* amorphous multicomponent oxide with In, Ga and Zn cations in a mole ratio of 3:1:1, O atom (neighbours Zn at 1.85 Å (which has 4 O), Zn at 1.95 Å (4 O), In at 2.15 Å (5 O); 2.55 Å from the defect) at interstitial H (charge -1; as H on metal; nearest metals Zn at 1.6 Å, In at 1.9 Å, In at 2.3 Å, Zn at 3.0 Å and Zn at 3.5 Å): r2SCAN ΔSCF (remark: not checked against measurements; a learned potential made the glass; usually not the lowest form at this charge; without the cell's charged background, about 0.2 eV higher per unit of positive charge) O 1s BE shift vs. mean O BE of the defect-free film -1.12 eV
* amorphous GaZnO_x (Ga/Zn = 2/1), O atom (neighbours Ga at 1.85 Å (which has 4 O), Ga at 1.91 Å (5 O), Ga at 2.00 Å (4 O); 2.62 Å from the defect) at interstitial H (charge -1; as H on metal; nearest metals Ga at 1.6 Å, Ga at 2.5 Å, Ga at 2.9 Å, Ga at 3.0 Å and Ga at 3.2 Å): HSE06 ΔSCF on r2SCAN geometries (remark: not checked against measurements; a learned potential made the glass; usually not the lowest form at this charge; without the cell's charged background, about 0.2 eV higher per unit of positive charge) O 1s BE shift vs. mean O BE of the defect-free film -0.04 eV
* α-Al2O3 (space group R-3c), C on Al's site next to La on Al's site, charge -1, atom: O with 1 C at 1.38 Å, 2 Al at 1.95 Å and 1 La at 2.20 Å, 1.4 Å from the defect: PBEsol ΔSCF on r2SCAN geometries (remark: such values missed their lab check) O 1s core-level binding energy shift from the defect-free crystal 0.71 eV
* amorphous multicomponent oxide with In, Ga and Zn cations in a mole ratio of 2:3:1, O atom (neighbours Ga at 1.99 Å (which has 5 O), Ga at 2.04 Å (5 O), In at 2.13 Å (4 O), In at 2.20 Å (6 O); 2.48 Å from the defect) at interstitial H (charge -1; as H on metal; nearest metals Ga at 1.7 Å, In at 1.9 Å, Ga at 2.8 Å, Ga at 3.0 Å and Ga at 3.0 Å): HSE06 ΔSCF on r2SCAN geometries (remark: not checked against measurements; a learned potential made the glass; usually not the lowest form at this charge; without the cell's charged background, about 0.2 eV higher per unit of positive charge) O 1s BE shift vs. mean O BE of the defect-free film -0.26 eV